Computed values

With scalar-relativistic MP2, we obtain for an isolated pair of neutral In and Xe atoms (lowest electronic state found, spin-unrestricted) (remark: unlike r2SCAN's) a net number of unpaired electrons at 0.7 Å of 1.
With HISS, we obtain for silicon-site arsenic complexed with a vacant oxygen site in quartz (SiO2) (space group P3221) (spin magnetic moments of 1 and 0 μB in charge states +2 and +1, respectively, metastable in charge state +2) (remark: such values missed their lab check) a vertical transition energy for radiative electron capture, initial charge state +2 of 6.24 eV and a vertical optical transition energy for hole ionization at q = +2 of 2.73 eV.